| crystal | space group | system | method | result |
|---|---|---|---|---|
| Fr2VCl6 | No. 139 | at 300 K | r2SCAN+U+rVV10 | κL ∥ a (within one 100 nm grain) 0.77 W/(m K); phonon thermal conductivity in the b direction inside one 100 nm grain 0.77 W/(m K); κL ∥ c (within one 100 nm grain) 0.71 W/(m K) |
| FeSeS | No. 31 | - | r2SCAN meta-GGA | ion-clamped dielectric constant 16.9; ionic dielectric constant 4.31; RI 4.11; birefringence 0.473; normal-incidence reflectivity from ε∞ 0.371; electronic polarizability volume 9.01 Å³ per formula unit |